Simulation summary

According to r2SCAN meta-GGA, RbZn2F6 in P-31m has a magnetization M of 0.1 Bohr magnetons per atom.
At the r2SCAN meta-GGA level, CaTiSb(PO4)3 in R3c shows an effective mass of holes in the a–b plane of 14 m_0 and a c-axis hole effective mass of 11 m_0.
According to r2SCAN meta-GGA, FeAl2Se4 in No. 82 has an effective mass of holes in the a–b plane of 5.2 m_0.
According to r²SCAN + SOC, TiO(SO4)·H2O in No. 19 has a spin splitting ΔE_VB of 0.00 meV and a SOC-induced conduction-band spin splitting of 6 meV.